Relaxed structures from a DFT study of these cases:
- a 2-atom Sb cluster on bare TaC(100)
- a single Sb adatom on bare TaC(100)
- a 3-atom Sb cluster on bare TaC(100)
- a 4-atom Sb cluster on bare TaC(100)
- a 5-atom Sb cluster on bare TaC(100)
- a 6-atom Sb cluster on bare TaC(100)

They can include metastable forms and reference structures, such as a clean host or a free molecule. Learned potentials proposed many of the starting structures, and made any amorphous part.

A slab (C52Sb5Ta52), relaxed in PBEsol with the first 52 atoms held:
109
Lattice="11.3545 0 0 0 11.3545 0 0 0 25.2" pbc="T T F"
C 0 0 2
Ta 2.184 0.437 2
C 4.367 0.873 2
Ta 6.551 1.31 2
C 8.734 1.747 2
Ta 10.918 2.184 2
C 1.747 2.62 2
Ta 3.93 3.057 2
C 6.114 3.494 2
Ta 8.298 3.93 2
C 10.481 4.367 2
Ta 1.31 4.804 2
C 3.494 5.24 2
Ta 5.677 5.677 2
C 7.861 6.114 2
Ta 10.044 6.551 2
C 0.873 6.987 2
Ta 3.057 7.424 2
C 5.24 7.861 2
Ta 7.424 8.298 2
C 9.608 8.734 2
Ta 0.437 9.171 2
C 2.62 9.608 2
Ta 4.804 10.044 2
C 6.987 10.481 2
Ta 9.171 10.918 2
Ta 0 0 4.227
C 2.184 0.437 4.227
Ta 4.367 0.873 4.227
C 6.551 1.31 4.227
Ta 8.734 1.747 4.227
C 10.918 2.184 4.227
Ta 1.747 2.62 4.227
C 3.93 3.057 4.227
Ta 6.114 3.494 4.227
C 8.298 3.93 4.227
Ta 10.481 4.367 4.227
C 1.31 4.804 4.227
Ta 3.494 5.24 4.227
C 5.677 5.677 4.227
Ta 7.861 6.114 4.227
C 10.044 6.551 4.227
Ta 0.873 6.987 4.227
C 3.057 7.424 4.227
Ta 5.24 7.861 4.227
C 7.424 8.298 4.227
Ta 9.608 8.734 4.227
C 0.437 9.171 4.227
Ta 2.62 9.608 4.227
C 4.804 10.044 4.227
Ta 6.987 10.481 4.227
C 9.171 10.918 4.227
Ta 2.187 0.421 6.394
Ta 6.554 1.307 6.391
Ta 10.914 2.187 6.391
Ta 3.928 3.073 6.394
Ta 8.294 3.926 6.391
Ta 10.06 6.554 6.394
Ta 3.057 7.424 6.446
Ta 7.408 8.295 6.394
Ta 9.174 10.922 6.391
C 4.366 0.871 6.464
C 8.734 1.747 6.458
C 1.748 2.623 6.464
C 6.11 3.497 6.466
C 10.485 4.371 6.466
Ta 1.338 4.847 6.452
C 3.491 5.25 6.468
Ta 5.634 5.704 6.452
C 7.859 6.115 6.464
C 0.883 6.99 6.468
C 5.231 7.858 6.468
C 9.61 8.733 6.464
Ta 0.479 9.143 6.452
C 2.623 9.598 6.468
Ta 4.777 10.002 6.453
C 6.984 10.477 6.466
C 0.004 11.351 6.466
Ta 11.347 0.009 8.537
Ta 4.37 0.883 8.533
Ta 8.734 1.747 8.523
Ta 1.743 2.611 8.532
Ta 6.121 3.485 8.537
Ta 10.473 4.36 8.537
Ta 7.87 6.11 8.532
Ta 9.598 8.737 8.532
Ta 6.997 10.488 8.537
C 1.278 4.76 8.645
C 5.721 5.646 8.644
C 3.057 7.425 8.579
C 0.393 9.203 8.644
C 4.835 10.088 8.644
C 2.183 0.45 8.684
C 6.556 1.312 8.698
C 10.913 2.182 8.698
C 3.931 3.044 8.685
C 8.299 3.925 8.698
Ta 3.493 5.232 8.68
C 10.031 6.55 8.684
Ta 0.866 6.987 8.68
Ta 5.249 7.86 8.68
C 7.437 8.298 8.684
Ta 2.62 9.616 8.68
C 9.169 10.923 8.698
Sb 4.366 9.378 11.049
Sb 1.756 5.483 11.058
Sb 5.003 6.121 11.055
Sb 1.109 8.731 11.053
Sb 3.059 7.43 12.895

A slab (C52Sb6Ta52), relaxed in r2SCAN+rVV10 with the first 52 atoms held:
110
Lattice="11.3545 0 0 0 11.3545 0 0 0 25.2" pbc="T T F"
C 0 0 2
Ta 2.184 0.437 2
C 4.367 0.873 2
Ta 6.551 1.31 2
C 8.734 1.747 2
Ta 10.918 2.184 2
C 1.747 2.62 2
Ta 3.93 3.057 2
C 6.114 3.494 2
Ta 8.298 3.93 2
C 10.481 4.367 2
Ta 1.31 4.804 2
C 3.494 5.24 2
Ta 5.677 5.677 2
C 7.861 6.114 2
Ta 10.044 6.551 2
C 0.873 6.987 2
Ta 3.057 7.424 2
C 5.24 7.861 2
Ta 7.424 8.298 2
C 9.608 8.734 2
Ta 0.437 9.171 2
C 2.62 9.608 2
Ta 4.804 10.044 2
C 6.987 10.481 2
Ta 9.171 10.918 2
Ta 0 0 4.227
C 2.184 0.437 4.227
Ta 4.367 0.873 4.227
C 6.551 1.31 4.227
Ta 8.734 1.747 4.227
C 10.918 2.184 4.227
Ta 1.747 2.62 4.227
C 3.93 3.057 4.227
Ta 6.114 3.494 4.227
C 8.298 3.93 4.227
Ta 10.481 4.367 4.227
C 1.31 4.804 4.227
Ta 3.494 5.24 4.227
C 5.677 5.677 4.227
Ta 7.861 6.114 4.227
C 10.044 6.551 4.227
Ta 0.873 6.987 4.227
C 3.057 7.424 4.227
Ta 5.24 7.861 4.227
C 7.424 8.298 4.227
Ta 9.608 8.734 4.227
C 0.437 9.171 4.227
Ta 2.62 9.608 4.227
C 4.804 10.044 4.227
Ta 6.987 10.481 4.227
C 9.171 10.918 4.227
Ta 2.211 0.443 6.407
Ta 6.55 1.264 6.448
Ta 10.909 2.179 6.393
Ta 3.94 3.061 6.448
Ta 8.291 3.903 6.394
Ta 1.327 4.818 6.436
Ta 5.65 5.695 6.42
Ta 10.045 6.567 6.391
Ta 3.06 7.426 6.442
Ta 7.419 8.343 6.409
Ta 0.417 9.16 6.409
Ta 4.844 10.045 6.43
Ta 9.122 10.912 6.423
C 11.352 0 6.484
C 4.375 0.87 6.493
C 8.729 1.737 6.476
C 1.749 2.624 6.493
C 6.113 3.493 6.506
C 10.481 4.368 6.484
C 3.491 5.248 6.491
C 7.855 6.113 6.479
C 0.868 6.988 6.483
C 5.244 7.867 6.487
C 9.6 8.741 6.467
C 2.619 9.614 6.494
C 6.983 10.479 6.523
Ta 0.006 0.005 8.545
Ta 10.467 4.359 8.548
Ta 7.878 6.106 8.537
C 6.543 1.309 8.629
Ta 8.732 1.727 8.628
Ta 1.7 2.608 8.59
C 3.929 3.056 8.586
Ta 6.161 3.533 8.603
Ta 3.491 5.267 8.649
Ta 0.797 6.982 8.599
C 3.059 7.436 8.587
C 7.435 8.292 8.598
Ta 9.593 8.757 8.621
Ta 2.578 9.643 8.589
C 4.806 10.037 8.626
C 9.181 10.928 8.605
C 2.182 0.423 8.733
Ta 4.396 0.827 8.675
C 10.919 2.183 8.742
C 8.287 3.933 8.735
C 1.294 4.806 8.695
C 5.691 5.696 8.715
C 10.036 6.546 8.74
Ta 5.305 7.888 8.668
C 0.418 9.192 8.698
Ta 7.002 10.478 9.192
Sb 3.943 3.186 10.768
Sb 2.84 7.458 10.765
Sb 8.117 0.799 11.428
Sb 8.802 9.396 11.407
Sb 5.337 0.104 11.501
Sb 6.048 8.674 11.476

A slab (C52Sb6Ta52), relaxed in r2SCAN+rVV10 with the first 52 atoms held:
110
Lattice="11.3545 0 0 0 11.3545 0 0 0 25.2" pbc="T T F"
C 0 0 2
Ta 2.184 0.437 2
C 4.367 0.873 2
Ta 6.551 1.31 2
C 8.734 1.747 2
Ta 10.918 2.184 2
C 1.747 2.62 2
Ta 3.93 3.057 2
C 6.114 3.494 2
Ta 8.298 3.93 2
C 10.481 4.367 2
Ta 1.31 4.804 2
C 3.494 5.24 2
Ta 5.677 5.677 2
C 7.861 6.114 2
Ta 10.044 6.551 2
C 0.873 6.987 2
Ta 3.057 7.424 2
C 5.24 7.861 2
Ta 7.424 8.298 2
C 9.608 8.734 2
Ta 0.437 9.171 2
C 2.62 9.608 2
Ta 4.804 10.044 2
C 6.987 10.481 2
Ta 9.171 10.918 2
Ta 0 0 4.227
C 2.184 0.437 4.227
Ta 4.367 0.873 4.227
C 6.551 1.31 4.227
Ta 8.734 1.747 4.227
C 10.918 2.184 4.227
Ta 1.747 2.62 4.227
C 3.93 3.057 4.227
Ta 6.114 3.494 4.227
C 8.298 3.93 4.227
Ta 10.481 4.367 4.227
C 1.31 4.804 4.227
Ta 3.494 5.24 4.227
C 5.677 5.677 4.227
Ta 7.861 6.114 4.227
C 10.044 6.551 4.227
Ta 0.873 6.987 4.227
C 3.057 7.424 4.227
Ta 5.24 7.861 4.227
C 7.424 8.298 4.227
Ta 9.608 8.734 4.227
C 0.437 9.171 4.227
Ta 2.62 9.608 4.227
C 4.804 10.044 4.227
Ta 6.987 10.481 4.227
C 9.171 10.918 4.227
Ta 2.162 0.434 6.408
Ta 6.586 1.3 6.419
Ta 10.901 2.152 6.411
Ta 3.937 3.063 6.406
Ta 8.297 3.926 6.404
Ta 1.312 4.797 6.396
Ta 5.694 5.709 6.436
Ta 10.015 6.578 6.41
Ta 3.068 7.427 6.403
Ta 0.411 9.195 6.42
Ta 4.833 10.031 6.406
Ta 9.176 10.918 6.438
C 0 0 6.485
C 4.372 0.872 6.474
C 8.736 1.75 6.483
C 1.746 2.62 6.477
C 6.117 3.498 6.479
C 10.482 4.369 6.484
C 3.497 5.245 6.475
C 7.859 6.119 6.495
C 0.871 6.993 6.478
C 5.246 7.865 6.5
Ta 7.435 8.319 6.464
C 9.605 8.735 6.478
C 2.622 9.609 6.483
C 6.991 10.483 6.482
Ta 4.375 0.871 8.546
Ta 1.752 2.619 8.549
Ta 6.104 3.492 8.555
Ta 10.488 4.376 8.551
Ta 3.484 5.236 8.553
C 5.648 5.646 8.627
Ta 0.866 6.991 8.555
Ta 2.625 9.61 8.553
Ta 0.011 0.009 8.665
C 2.197 0.442 8.708
C 6.539 1.328 8.684
Ta 8.739 1.768 8.651
C 10.93 2.196 8.708
C 3.931 3.059 8.725
C 8.301 3.936 8.704
C 1.307 4.806 8.723
Ta 7.882 6.109 8.654
C 10.043 6.525 8.688
C 3.054 7.428 8.713
Ta 5.231 7.876 8.657
C 7.448 8.332 8.674
Ta 9.612 8.753 8.659
C 0.463 9.165 8.668
C 4.785 10.042 8.692
Ta 7.007 10.499 8.668
C 9.17 10.904 8.651
Sb 6.302 6.555 11.104
Sb 10.237 8.415 11.502
Sb 8.705 1.251 11.577
Sb 6.588 10.767 11.572
Sb 11.07 11.11 11.615
Sb 7.7 8.461 12.753

A slab (C52Sb6Ta52), relaxed in r2SCAN+rVV10 with the first 52 atoms held:
110
Lattice="11.3545 0 0 0 11.3545 0 0 0 25.2" pbc="T T F"
C 0 0 2
Ta 2.184 0.437 2
C 4.367 0.873 2
Ta 6.551 1.31 2
C 8.734 1.747 2
Ta 10.918 2.184 2
C 1.747 2.62 2
Ta 3.93 3.057 2
C 6.114 3.494 2
Ta 8.298 3.93 2
C 10.481 4.367 2
Ta 1.31 4.804 2
C 3.494 5.24 2
Ta 5.677 5.677 2
C 7.861 6.114 2
Ta 10.044 6.551 2
C 0.873 6.987 2
Ta 3.057 7.424 2
C 5.24 7.861 2
Ta 7.424 8.298 2
C 9.608 8.734 2
Ta 0.437 9.171 2
C 2.62 9.608 2
Ta 4.804 10.044 2
C 6.987 10.481 2
Ta 9.171 10.918 2
Ta 0 0 4.227
C 2.184 0.437 4.227
Ta 4.367 0.873 4.227
C 6.551 1.31 4.227
Ta 8.734 1.747 4.227
C 10.918 2.184 4.227
Ta 1.747 2.62 4.227
C 3.93 3.057 4.227
Ta 6.114 3.494 4.227
C 8.298 3.93 4.227
Ta 10.481 4.367 4.227
C 1.31 4.804 4.227
Ta 3.494 5.24 4.227
C 5.677 5.677 4.227
Ta 7.861 6.114 4.227
C 10.044 6.551 4.227
Ta 0.873 6.987 4.227
C 3.057 7.424 4.227
Ta 5.24 7.861 4.227
C 7.424 8.298 4.227
Ta 9.608 8.734 4.227
C 0.437 9.171 4.227
Ta 2.62 9.608 4.227
C 4.804 10.044 4.227
Ta 6.987 10.481 4.227
C 9.171 10.918 4.227
Ta 2.175 0.437 6.415
Ta 10.903 2.139 6.422
Ta 3.963 3.035 6.433
Ta 8.278 3.91 6.401
Ta 1.315 4.795 6.399
Ta 5.681 5.662 6.402
Ta 10.037 6.577 6.409
Ta 3.051 7.425 6.392
Ta 7.453 8.328 6.424
Ta 0.395 9.197 6.428
Ta 4.815 10.077 6.402
C 0 -0.001 6.48
C 4.37 0.876 6.494
Ta 6.57 1.3 6.452
C 8.733 1.742 6.457
C 1.75 2.615 6.484
C 6.117 3.486 6.497
C 10.478 4.364 6.474
C 3.498 5.237 6.478
C 7.861 6.116 6.484
C 0.869 6.99 6.482
C 5.245 7.866 6.476
C 9.604 8.737 6.481
C 2.615 9.609 6.488
C 6.99 10.486 6.456
Ta 9.179 10.909 6.456
Ta 10.482 4.367 8.537
Ta 0.876 6.983 8.549
Ta 5.238 7.862 8.537
Ta 8.735 1.754 8.623
Ta 1.741 2.628 8.558
C 3.899 3.082 8.638
Ta 3.488 5.25 8.55
Ta 7.858 6.111 8.554
Ta 2.624 9.602 8.554
Ta 6.977 10.481 8.622
C 9.18 10.911 8.648
Ta 0.005 0 8.685
C 2.196 0.438 8.701
Ta 4.362 0.86 8.655
C 6.58 1.293 8.658
C 10.928 2.196 8.707
Ta 6.123 3.499 8.657
C 8.296 3.941 8.71
C 1.308 4.804 8.72
C 5.675 5.681 8.714
C 10.046 6.534 8.703
C 3.056 7.427 8.723
C 7.412 8.279 8.705
Ta 9.608 8.728 8.688
C 0.455 9.157 8.701
C 4.794 10.043 8.711
Sb 4.859 2.423 11.149
Sb 8.948 1.528 11.503
Sb 7.278 10.366 11.5
Sb 9.713 8.86 11.656
Sb 11.289 11.228 11.658
Sb 6.637 1.244 13.107

A slab (C52Sb6Ta52), relaxed in RPBE with the first 52 atoms held:
110
Lattice="11.3545 0 0 0 11.3545 0 0 0 25.2" pbc="T T F"
C 0 0 2
Ta 2.184 0.437 2
C 4.367 0.873 2
Ta 6.551 1.31 2
C 8.734 1.747 2
Ta 10.918 2.184 2
C 1.747 2.62 2
Ta 3.93 3.057 2
C 6.114 3.494 2
Ta 8.298 3.93 2
C 10.481 4.367 2
Ta 1.31 4.804 2
C 3.494 5.24 2
Ta 5.677 5.677 2
C 7.861 6.114 2
Ta 10.044 6.551 2
C 0.873 6.987 2
Ta 3.057 7.424 2
C 5.24 7.861 2
Ta 7.424 8.298 2
C 9.608 8.734 2
Ta 0.437 9.171 2
C 2.62 9.608 2
Ta 4.804 10.044 2
C 6.987 10.481 2
Ta 9.171 10.918 2
Ta 0 0 4.227
C 2.184 0.437 4.227
Ta 4.367 0.873 4.227
C 6.551 1.31 4.227
Ta 8.734 1.747 4.227
C 10.918 2.184 4.227
Ta 1.747 2.62 4.227
C 3.93 3.057 4.227
Ta 6.114 3.494 4.227
C 8.298 3.93 4.227
Ta 10.481 4.367 4.227
C 1.31 4.804 4.227
Ta 3.494 5.24 4.227
C 5.677 5.677 4.227
Ta 7.861 6.114 4.227
C 10.044 6.551 4.227
Ta 0.873 6.987 4.227
C 3.057 7.424 4.227
Ta 5.24 7.861 4.227
C 7.424 8.298 4.227
Ta 9.608 8.734 4.227
C 0.437 9.171 4.227
Ta 2.62 9.608 4.227
C 4.804 10.044 4.227
Ta 6.987 10.481 4.227
C 9.171 10.918 4.227
Ta 2.206 0.443 6.44
Ta 10.908 2.18 6.426
Ta 8.292 3.908 6.428
Ta 10.044 6.565 6.425
Ta 7.419 8.339 6.44
Ta 0.42 9.163 6.441
C 11.35 0.001 6.51
C 4.374 0.87 6.522
Ta 6.551 1.268 6.479
C 8.729 1.74 6.505
C 1.748 2.624 6.52
Ta 3.939 3.058 6.479
C 6.112 3.492 6.536
C 10.48 4.369 6.508
Ta 1.323 4.815 6.47
C 3.491 5.246 6.517
Ta 5.656 5.693 6.454
C 7.856 6.115 6.506
C 0.869 6.989 6.51
Ta 3.061 7.426 6.475
C 5.244 7.866 6.518
C 9.601 8.74 6.497
C 2.62 9.612 6.523
Ta 4.841 10.046 6.46
C 6.984 10.479 6.546
Ta 9.127 10.913 6.454
Ta 0.004 0.007 8.597
Ta 1.703 2.611 8.646
Ta 10.469 4.361 8.602
Ta 7.878 6.107 8.591
Ta 2.582 9.641 8.643
Ta 4.394 0.832 8.73
C 6.547 1.298 8.697
Ta 8.732 1.729 8.684
C 3.931 3.056 8.656
Ta 6.157 3.529 8.657
Ta 3.49 5.264 8.703
Ta 0.804 6.984 8.65
C 3.057 7.438 8.655
Ta 5.3 7.886 8.727
C 7.434 8.303 8.667
Ta 9.593 8.755 8.68
C 4.817 10.04 8.695
C 9.17 10.925 8.675
C 2.18 0.424 8.799
C 10.918 2.183 8.815
C 8.289 3.935 8.805
C 1.294 4.808 8.767
C 5.692 5.693 8.786
C 10.035 6.548 8.812
C 0.42 9.193 8.767
Ta 7.001 10.48 9.285
Sb 3.919 3.162 10.878
Sb 2.866 7.442 10.872
Sb 8.836 9.377 11.539
Sb 5.33 0.124 11.648
Sb 8.149 0.822 11.567
Sb 6.037 8.651 11.616

A slab (C52Sb6Ta52), relaxed in PBEsol with the first 52 atoms held:
110
Lattice="11.3545 0 0 0 11.3545 0 0 0 25.2" pbc="T T F"
C 0 0 2
Ta 2.184 0.437 2
C 4.367 0.873 2
Ta 6.551 1.31 2
C 8.734 1.747 2
Ta 10.918 2.184 2
C 1.747 2.62 2
Ta 3.93 3.057 2
C 6.114 3.494 2
Ta 8.298 3.93 2
C 10.481 4.367 2
Ta 1.31 4.804 2
C 3.494 5.24 2
Ta 5.677 5.677 2
C 7.861 6.114 2
Ta 10.044 6.551 2
C 0.873 6.987 2
Ta 3.057 7.424 2
C 5.24 7.861 2
Ta 7.424 8.298 2
C 9.608 8.734 2
Ta 0.437 9.171 2
C 2.62 9.608 2
Ta 4.804 10.044 2
C 6.987 10.481 2
Ta 9.171 10.918 2
Ta 0 0 4.227
C 2.184 0.437 4.227
Ta 4.367 0.873 4.227
C 6.551 1.31 4.227
Ta 8.734 1.747 4.227
C 10.918 2.184 4.227
Ta 1.747 2.62 4.227
C 3.93 3.057 4.227
Ta 6.114 3.494 4.227
C 8.298 3.93 4.227
Ta 10.481 4.367 4.227
C 1.31 4.804 4.227
Ta 3.494 5.24 4.227
C 5.677 5.677 4.227
Ta 7.861 6.114 4.227
C 10.044 6.551 4.227
Ta 0.873 6.987 4.227
C 3.057 7.424 4.227
Ta 5.24 7.861 4.227
C 7.424 8.298 4.227
Ta 9.608 8.734 4.227
C 0.437 9.171 4.227
Ta 2.62 9.608 4.227
C 4.804 10.044 4.227
Ta 6.987 10.481 4.227
C 9.171 10.918 4.227
Ta 2.207 0.444 6.398
Ta 6.553 1.27 6.437
Ta 10.908 2.179 6.386
Ta 3.939 3.057 6.433
Ta 8.294 3.908 6.387
Ta 1.324 4.816 6.42
Ta 5.654 5.692 6.411
Ta 10.044 6.567 6.384
Ta 3.064 7.424 6.429
Ta 7.418 8.339 6.403
Ta 0.42 9.163 6.399
Ta 4.839 10.047 6.42
Ta 9.126 10.911 6.417
C 11.351 0 6.464
C 4.375 0.871 6.47
C 8.729 1.738 6.457
C 1.748 2.625 6.473
C 6.114 3.493 6.483
C 10.483 4.369 6.464
C 3.492 5.247 6.47
C 7.855 6.114 6.46
C 0.868 6.988 6.464
C 5.243 7.866 6.467
C 9.6 8.74 6.45
C 2.619 9.613 6.471
C 6.984 10.479 6.527
Ta 0.003 0.004 8.522
Ta 10.47 4.364 8.524
Ta 7.876 6.108 8.515
Ta 4.383 0.839 8.636
C 6.541 1.319 8.615
Ta 8.737 1.737 8.593
Ta 1.7 2.611 8.563
C 3.929 3.059 8.566
Ta 6.162 3.526 8.573
Ta 3.49 5.259 8.614
Ta 0.808 6.984 8.565
C 3.051 7.436 8.564
Ta 5.291 7.875 8.633
C 7.437 8.281 8.591
Ta 9.6 8.748 8.589
Ta 2.585 9.644 8.56
C 4.795 10.035 8.611
C 9.191 10.93 8.6
C 2.179 0.426 8.709
C 10.92 2.186 8.717
C 8.291 3.934 8.71
C 1.295 4.807 8.682
C 5.691 5.69 8.697
C 10.039 6.546 8.716
C 0.422 9.189 8.682
Ta 6.994 10.475 9.107
Sb 3.948 3.144 10.737
Sb 2.913 7.441 10.732
Sb 8.093 0.796 11.348
Sb 8.773 9.406 11.335
Sb 5.32 0.116 11.423
Sb 6.024 8.688 11.407

A slab (C52Sb6Ta52), relaxed in RPBE with the first 52 atoms held:
110
Lattice="11.3545 0 0 0 11.3545 0 0 0 25.2" pbc="T T F"
C 0 0 2
Ta 2.184 0.437 2
C 4.367 0.873 2
Ta 6.551 1.31 2
C 8.734 1.747 2
Ta 10.918 2.184 2
C 1.747 2.62 2
Ta 3.93 3.057 2
C 6.114 3.494 2
Ta 8.298 3.93 2
C 10.481 4.367 2
Ta 1.31 4.804 2
C 3.494 5.24 2
Ta 5.677 5.677 2
C 7.861 6.114 2
Ta 10.044 6.551 2
C 0.873 6.987 2
Ta 3.057 7.424 2
C 5.24 7.861 2
Ta 7.424 8.298 2
C 9.608 8.734 2
Ta 0.437 9.171 2
C 2.62 9.608 2
Ta 4.804 10.044 2
C 6.987 10.481 2
Ta 9.171 10.918 2
Ta 0 0 4.227
C 2.184 0.437 4.227
Ta 4.367 0.873 4.227
C 6.551 1.31 4.227
Ta 8.734 1.747 4.227
C 10.918 2.184 4.227
Ta 1.747 2.62 4.227
C 3.93 3.057 4.227
Ta 6.114 3.494 4.227
C 8.298 3.93 4.227
Ta 10.481 4.367 4.227
C 1.31 4.804 4.227
Ta 3.494 5.24 4.227
C 5.677 5.677 4.227
Ta 7.861 6.114 4.227
C 10.044 6.551 4.227
Ta 0.873 6.987 4.227
C 3.057 7.424 4.227
Ta 5.24 7.861 4.227
C 7.424 8.298 4.227
Ta 9.608 8.734 4.227
C 0.437 9.171 4.227
Ta 2.62 9.608 4.227
C 4.804 10.044 4.227
Ta 6.987 10.481 4.227
C 9.171 10.918 4.227
Ta 2.163 0.434 6.441
Ta 10.903 2.155 6.446
Ta 3.938 3.062 6.44
Ta 8.296 3.926 6.438
Ta 1.312 4.799 6.427
Ta 10.019 6.575 6.442
Ta 3.067 7.427 6.437
Ta 4.831 10.033 6.438
C 0 -0.001 6.516
C 4.371 0.872 6.498
Ta 6.582 1.299 6.452
C 8.736 1.749 6.514
C 1.746 2.62 6.502
C 6.118 3.498 6.506
C 10.482 4.368 6.51
C 3.497 5.244 6.502
Ta 5.693 5.706 6.466
C 7.859 6.118 6.523
C 0.871 6.993 6.502
C 5.245 7.864 6.528
Ta 7.433 8.316 6.499
C 9.605 8.735 6.512
Ta 0.413 9.192 6.454
C 2.621 9.61 6.509
C 6.99 10.482 6.515
Ta 9.175 10.917 6.474
Ta 4.372 0.873 8.598
Ta 1.753 2.621 8.601
Ta 6.106 3.493 8.608
Ta 10.486 4.372 8.603
Ta 3.484 5.237 8.607
Ta 0.867 6.988 8.606
Ta 2.625 9.61 8.605
Ta 0.01 0.008 8.725
Ta 8.741 1.762 8.711
C 5.652 5.65 8.696
Ta 7.878 6.11 8.709
Ta 5.231 7.875 8.712
C 7.444 8.327 8.749
Ta 9.612 8.747 8.722
C 0.462 9.165 8.74
Ta 6.999 10.495 8.729
C 9.171 10.907 8.728
C 2.197 0.443 8.775
C 6.54 1.327 8.755
C 10.931 2.197 8.774
C 3.932 3.06 8.796
C 8.302 3.936 8.771
C 1.308 4.805 8.792
C 10.045 6.527 8.759
C 3.053 7.428 8.783
C 4.785 10.044 8.763
Sb 6.292 6.543 11.225
Sb 10.24 8.427 11.639
Sb 8.718 1.313 11.718
Sb 6.586 10.789 11.707
Sb 11.114 11.146 11.75
Sb 7.683 8.453 12.946

A slab (C52Sb6Ta52), relaxed in PBEsol with the first 52 atoms held:
110
Lattice="11.3545 0 0 0 11.3545 0 0 0 25.2" pbc="T T F"
C 0 0 2
Ta 2.184 0.437 2
C 4.367 0.873 2
Ta 6.551 1.31 2
C 8.734 1.747 2
Ta 10.918 2.184 2
C 1.747 2.62 2
Ta 3.93 3.057 2
C 6.114 3.494 2
Ta 8.298 3.93 2
C 10.481 4.367 2
Ta 1.31 4.804 2
C 3.494 5.24 2
Ta 5.677 5.677 2
C 7.861 6.114 2
Ta 10.044 6.551 2
C 0.873 6.987 2
Ta 3.057 7.424 2
C 5.24 7.861 2
Ta 7.424 8.298 2
C 9.608 8.734 2
Ta 0.437 9.171 2
C 2.62 9.608 2
Ta 4.804 10.044 2
C 6.987 10.481 2
Ta 9.171 10.918 2
Ta 0 0 4.227
C 2.184 0.437 4.227
Ta 4.367 0.873 4.227
C 6.551 1.31 4.227
Ta 8.734 1.747 4.227
C 10.918 2.184 4.227
Ta 1.747 2.62 4.227
C 3.93 3.057 4.227
Ta 6.114 3.494 4.227
C 8.298 3.93 4.227
Ta 10.481 4.367 4.227
C 1.31 4.804 4.227
Ta 3.494 5.24 4.227
C 5.677 5.677 4.227
Ta 7.861 6.114 4.227
C 10.044 6.551 4.227
Ta 0.873 6.987 4.227
C 3.057 7.424 4.227
Ta 5.24 7.861 4.227
C 7.424 8.298 4.227
Ta 9.608 8.734 4.227
C 0.437 9.171 4.227
Ta 2.62 9.608 4.227
C 4.804 10.044 4.227
Ta 6.987 10.481 4.227
C 9.171 10.918 4.227
Ta 2.163 0.434 6.399
Ta 6.582 1.3 6.411
Ta 10.903 2.154 6.402
Ta 3.937 3.063 6.397
Ta 8.297 3.925 6.396
Ta 1.313 4.799 6.388
Ta 5.693 5.707 6.428
Ta 10.019 6.575 6.401
Ta 3.067 7.427 6.395
Ta 0.413 9.193 6.412
Ta 4.831 10.033 6.397
Ta 9.175 10.917 6.426
C -0.001 -0.001 6.465
C 4.371 0.873 6.459
C 8.736 1.748 6.463
C 1.746 2.62 6.461
C 6.117 3.498 6.463
C 10.482 4.369 6.467
C 3.498 5.245 6.46
C 7.86 6.119 6.471
C 0.871 6.993 6.462
C 5.246 7.865 6.476
Ta 7.433 8.316 6.45
C 9.604 8.736 6.458
C 2.621 9.609 6.467
C 6.991 10.482 6.462
Ta 4.373 0.871 8.526
Ta 1.751 2.62 8.526
Ta 6.105 3.492 8.535
Ta 10.489 4.374 8.529
Ta 3.486 5.237 8.531
Ta 0.866 6.99 8.535
Ta 2.624 9.61 8.532
Ta 0.009 0.008 8.623
Ta 8.739 1.764 8.612
C 5.651 5.649 8.625
Ta 7.886 6.106 8.611
Ta 5.228 7.879 8.614
Ta 9.609 8.751 8.616
Ta 7.004 10.494 8.625
C 9.169 10.903 8.641
C 2.196 0.443 8.688
C 6.539 1.327 8.673
C 10.93 2.195 8.691
C 3.93 3.059 8.699
C 8.303 3.934 8.685
C 1.308 4.806 8.699
C 10.046 6.525 8.674
C 3.053 7.428 8.69
C 7.444 8.326 8.665
C 0.461 9.165 8.659
C 4.784 10.044 8.678
Sb 6.299 6.551 11.043
Sb 10.231 8.372 11.446
Sb 8.693 1.181 11.513
Sb 6.583 10.708 11.526
Sb 11.054 11.059 11.555
Sb 7.707 8.42 12.712
